| compound | space group | system | functional | remark | result |
|---|---|---|---|---|---|
| W₄Sn₂TeS₇Se₄ | P1 | - | rev-vdW-DF2 | - | enthalpy of formation -0.4 eV/atom |
| FeZn2Al6 | P31m | Cd substituting for Zn, 1 in 12 | DFT-LDA | - | near-Fermi-level density of states (DOS, window half-width ≈ 0.4 eV) 0.428 states/eV per atom |
| Sn₃Ge₆Si | Cm | point defect Sb_Sn (site 1 of 3), 1 of 9 replaced | GGA-PBEsol | - | near-Fermi-level density of states (DOS, window half-width ≈ 0.4 eV) 0.194 states/eV per atom |
| GaB₅P₆ | P1 | point defect Si_B (site 3 of 5), 1 of 10 replaced | GGA-PBEsol | doubtful: it relaxed to a cell whose proportions differ from the given one's by over 8% | substitution energy 1.4 eV |
| Ba₂MgUO₆ | Fm3̄m | point defect K_Ba, 1 of 8 replaced | HSE | doubtful: it includes the strain energy of another functional's geometry | substitution energy 5.2 eV |
| ZrNi₂Si₂ | I4/mmm | point defect Pd_Ni, 1 of 10 replaced | GGA-PBEsol | - | substitution energy 0.2 eV |
| α-As₂Te₃ | C2/m | point defect Fe_As (6-fold site), 1 of 12 replaced | rev-vdW-DF2 | doubtful | substitution energy 0.2 eV |
| Ca₃Au₄Ge₂(110) | C2/m | 8.2 Å thin film | HSE | - | electron work function 3.4 eV |
| Nb4Pt | Fmmm | (100) surface, 3.4 Å film | HSE | - | electron work function 3.7 eV |
| BeCd₃Te₄ | I4̄2m | - | r²SCAN | - | enthalpy of formation -0.5 eV/atom |
| CsPbInCl₆ | P312 | point defect Au_Pb, 1 of 6 replaced | HSE | doubtful | calculated widest DOS gap near the Fermi level E_F 1.880 eV |
| YTaO4 | Pmn21 | (100) surface, 10.6 Å film | HSE | doubtful: the cells may differ in a second way, such as a distortion that only some of them made, so their differences needn't come from the stated change | E_vac − E_VBM 7.0 eV |